crystal & case & theory & remark & ¹¹⁵In nuclear quadrupole coupling constant (C_Q) [MHz] & EFG asymmetry parameter η \\
\hline
InGaZnO$_4$ (amorphous, low density, 5.24 g/cm³) & In atom (with a share of the trapped electrons; neighbours O at 2.10, 2.25, 2.26 and 2.30 Å; nearest metal In at 2.74 Å; 1.98 Å from the defect) at an O vacancy holding one H (charge -1; as H on metal; the missing O was bonded to 2 In and 1 Ga; nearest metals In at 1.6 Å, In at 2.0 Å, In at 2.9 Å, In at 3.5 Å and Ga at 3.5 Å) & LAK on r2SCAN geometries & such values missed their lab check, which had only other elements; a learned potential made the glass; metals trap two of the electrons, and in HSE06 such forms are almost never as stable as charge +1 & -383 & 0.32 \\